Ni₅PdB₆ (space group Cm, no. 8) by PBEsol => ΘD (elastic) 517.3 K
Ru₂CuAl₃ (space group Cmmm, no. 65) by HSE06 => ΘD (elastic) 563.4 K
InGaAlSb₃ (space group Cc, no. 9) by MACE-MPA-0 (machine-learned potential) => ΘD (elastic) 221.0 K
ordered MgS₀.₂Se₀.₈ (space group Immm, no. 71) by PBEsol => ΘD (elastic) 415.8 K, harmonic mean of the directional hole effective masses 0.565 mₑ